DFT results

## Ti6ZnTe2 [P-62m], (10-10) surface, 18.3 Å film
DFT (PBEsol) results
electronic density of states near the Fermi level (within about 0.2 eV): 1.120 states/eV per atom

## AgCu3Ni2Sn2 [R-3m], (11-20) surface plane, 10.7-Å-thick slab
DFT-LDA results
electronic density of states near the Fermi level (within about 0.2 eV): 0.440 states/eV per atom

## GeNi5 [Cmme], (110) surface plane, 8.1-Å-thick slab
r2SCAN meta-GGA results
electronic density of states near the Fermi level (within about 0.2 eV): 1.088 states/eV per atom
spin polarization near the Fermi level: -62.69 %
highest spin magnetic moment among all atomic sites: 0.763 Bohr magnetons

## Rh5NiAl4 [P4/mmm]
r2SCAN+rVV10 results
electronic density of states near the Fermi level (within about 0.2 eV): 0.337 states/eV per atom
spin polarization near the Fermi level: -46.42 %
highest spin magnetic moment among all atomic sites: 1.094 Bohr magnetons

## CuInSn [F-43m], (110) surface plane, 8.9-Å-thick slab
DFT-LDA results
remark: doubtful
electronic density of states near the Fermi level (within about 0.2 eV): 0.325 states/eV per atom

## N2ScZr [R-3m]
DFT-LDA results
electronic density of states near the Fermi level (within about 0.2 eV): 0.246 states/eV per atom
average Fermi velocity: 8.076 10⁵ m/s

## Ag2Au3In2 [P-1]
WC results
remark: doubtful
electronic density of states near the Fermi level (within about 0.2 eV): 0.320 states/eV per atom

## CoZr4 [Ibam], (110) surface plane, 10.9-Å-thick slab
GAM results
electronic density of states near the Fermi level (within about 0.2 eV): 1.189 states/eV per atom

## AgTe6Ti3 [R-3], (11-20) surface plane, 6.6-Å-thick slab
HSEsol results
electronic density of states near the Fermi level (within about 0.2 eV): 0.495 states/eV per atom

## Ti3Mo2 [R-3m], (0001) surface, 9.1 Å film
DFT (PBEsol) results
electronic density of states near the Fermi level (within about 0.2 eV): 1.296 states/eV per atom

## FeN2 [Pnnm], (010) surface plane, 4.6-Å-thick slab
DFT-LDA results
electronic density of states near the Fermi level (within about 0.2 eV): 0.938 states/eV per atom
spin polarization near the Fermi level: -67.40 %
highest spin magnetic moment among all atomic sites: 1.143 Bohr magnetons

## CuGaMg4 [C2/c], (001) surface plane, 7.2-Å-thick slab
HSE06 hybrid DFT results
electronic density of states near the Fermi level (within about 0.2 eV): 0.358 states/eV per atom

## AsBaPd [P-6m2], (11-20) surface plane, 6.5-Å-thick slab
r2SCAN meta-GGA results
electronic density of states near the Fermi level (within about 0.2 eV): 0.994 states/eV per atom

## CuIn4Pt2 [R-3m], (11-20) surface plane, 10.7-Å-thick slab
HSE06 hybrid DFT results
electronic density of states near the Fermi level (within about 0.2 eV): 0.381 states/eV per atom

## InMgPt [F-43m], (110) surface plane, 13.4-Å-thick slab
r2SCAN meta-GGA results
electronic density of states near the Fermi level (within about 0.2 eV): 0.498 states/eV per atom

## GaPt5Zn4 [P4/mmm], (101) surface plane, 11.2-Å-thick slab
HSE06 hybrid DFT results
electronic density of states near the Fermi level (within about 0.2 eV): 0.255 states/eV per atom

## CsSe2V [C2/c], (001) surface plane, 10.6-Å-thick slab
vdW-DF-cx results
electronic density of states near the Fermi level (within about 0.2 eV): 0.655 states/eV per atom
spin polarization near the Fermi level: 50.20 %
highest spin magnetic moment among all atomic sites: 2.224 Bohr magnetons

## Co4Ge6Hf [I-42m], (001) surface plane, 12.8-Å-thick slab
HISS results
electronic density of states near the Fermi level (within about 0.2 eV): 0.282 states/eV per atom

## Ta3Mo5 [I4/mmm], (100) surface, 4.5 Å film
r2SCAN meta-GGA results
remark: doubtful
electronic density of states near the Fermi level (within about 0.2 eV): 1.212 states/eV per atom

## In2GaP2As [P-3m1], (10-10) surface, 9.9 Å film
mTASK results
electronic density of states near the Fermi level (within about 0.2 eV): 0.142 states/eV per atom

## CaIrGa4 [Pmma], (001) surface, 20.7 Å film
r2SCAN meta-GGA results
electronic density of states near the Fermi level (within about 0.2 eV): 0.334 states/eV per atom

## Pd2SSeTe2 [P3m1], 2D slab, 2L
HSE06+D3(BJ) results
electronic density of states near the Fermi level (within about 0.2 eV): 0.343 states/eV per atom

## Ta2Ru3Al [P4/mmm]
DFT (PBEsol) results
electronic density of states near the Fermi level (within about 0.2 eV): 0.776 states/eV per atom
modulus of rigidity (Hill average): 88.80 GPa
Young's modulus (Voigt–Reuss–Hill average): 238.7 GPa
C11: 326.3 GPa
C12: 224.1 GPa
C13: 205.7 GPa

## Al4CoCuRu2, film, in (110) orientation,, thickness ≈ 8 Å, Ni substituted for the outermost Al
DFT (PBEsol) results
electronic density of states near the Fermi level (within about 0.2 eV): 1.192 states/eV per atom
spin polarization near the Fermi level: -21.17 %
highest spin magnetic moment among all atomic sites: 1.329 Bohr magnetons